Q: What does optB88-vdW//rev-vdW-DF2 give for loss of a C atom from CC(CF₃)O* to the Ru(0001) surface, leaving CF₃CO* + C* (remark: not checked against measurements)?
A: The reaction energy with each species adsorbed separately is -0.08 eV.